DFT results

According to r2SCAN with HSE06 band edges, a vacancy on the Ba sublattice in monoclinic BaPd(SO4)2 in C2/m (remark: further charges may be stable) has a (-2/-1) thermodynamic transition level above the valence band edge of 2.25 eV and a (-2/-1) thermodynamic transition level below the conduction band edge of 1.08 eV.
According to r2SCAN with HSE06 band edges, an O-for-F substitution in monoclinic CaIn2F8 in C2/m (8j site at (0.14, 0.19, 0.32)) (remark: further charges may be stable) has an acceptor ionization energy (-1/0) of 3.97 eV and a (-1/0) thermodynamic transition level below the conduction band edge of 2.93 eV.